HSE06 gives a regular C-C bond with added H and OH near the interface of SiO2 on the polar faces of 4H-SiC (model 4) (1.1 Å into the 4H-SiC from interface 1, the Si face, (0001), of 4H-SiC against SiO2) (remark: one site in one model; the defect moves or rebonds away from this site; its depth differs with its charge; this method missed its lab check) a C-13 A_iso for the atom with the most unpaired spin in the +1 charge state of 156.4 MHz.